First-principles data

Crystal	Space group	Theory	Average electron effective mass [m₀]
Tl2LaMnBr8	P-1	r2SCAN+U+rVV10	1.80
YCrF6	C2/m	r2SCAN+U+rVV10	4.30
Ca5MnCl12	C2/m	r2SCAN+U+rVV10	3.80
MgZrPt2Sb2	I-42d	r²SCAN	0.17
AgCu2RuF8	P-1	r²SCAN	2.50
Fr2NaAcBr6	Fm-3m	r2SCAN+rVV10	0.33
PbIn2SnCl6	R3	r2SCAN+rVV10	1.00
HfWO4	Cmmm	r2SCAN+U	1.10
C8H6F8N4O8	P21/c	r2SCAN+rVV10	7.10
LiBC2O4F2	Cmcm	r²SCAN	10.00
Zn2Te2O7	P1	r²SCAN	1.10
AgGaGeSe4	I-4	r2SCAN+rVV10	0.24
CsNa2CuBr4	Cmcm	r2SCAN+rVV10	0.35
TlPb2NpBr8	P2/m	r2SCAN+rVV10	20.00
Ca2TaMoO6	P21/c	r2SCAN+U	0.97
RbSmGeS4	P21/m	r2SCAN+rVV10	0.86
Cs2SiTe2Se	C2/m	r2SCAN+rVV10	1.40
YbBi2S4	Pnma	r²SCAN	1.20
Tl3PbCd2F9	P-3m1	r²SCAN	1.10
Ba2V3O9	P21	r2SCAN+U	4.20
BaEuAl4O8	Imm2	r²SCAN	0.48
Hg2TeO4	C2/c	r2SCAN+rVV10	0.49
Cd2(SO4)(OH)2	C2/c	r²SCAN	0.43
KNbS6	Cc	r²SCAN	8.20